DFT results

crystal; system; theory; remark; ⟨ICOHP⟩ of Cl–Hf bonds, added Cl bound to 1 Hf [eV]; mean Cl-Hf bond order (ICOBI) for added Cl bonded to 1 Hf
a-HfO2 (6.7 OH/nm²) with 5.0 HCl/nm² adsorbed; surface unit cell of 1.20 nm²; r2SCAN+rVV10; "a rebuilt layer, which a real surface needn't reach; from a provisional projection; one patch of a glass that a learned potential made"; -2.96; 0.47